First-principles data

According to r2SCAN+rVV10, the reaction O-SiHMe2* + H2O → O-SiMe2(OH)* + H2 (co-reactant's ligand exchange; following O-H* + SiH2Me2 → O-SiHMe2* + H2; the grafted Si is bonded to one O of the surface) on α-cristobalite SiO2(101) with a single-silanol surface concentration of 4.9 × 10¹⁴ cm⁻² (calculated in a cell of 1.63 square nanometers) has a final length of the Si-O bond formed in the reaction of 1.66 angstrom and a final length of the H-O bond formed in the reaction of 0.98 angstrom.
According to r2SCAN+rVV10, the reaction O-H* + SiMe(NMe2)3 → O-SiMe(NMe2)2* + HNMe2 (first ligand exchange) on α-Al2O3(0001) hydroxylated to 15.3 bridging OH/nm² (calculated in a cell of 1.37 square nanometers) has a final length of the Si-O bond formed in the reaction of 1.64 angstrom.